Simulation summary

crystal  system  functional  spin population summed over all Ga atoms [electrons]  spin population summed over all O atoms [electrons]  spin population summed over all Pd atoms [electrons]
β-Ga2O3  Pd incorporated on the Ga sublattice, charge 0, spin 1/2, on the Ga site with 6 O at a mean 2.00 Å, about C1 symmetry  r²SCAN on HSE06 geometries  0.01  0.37  0.62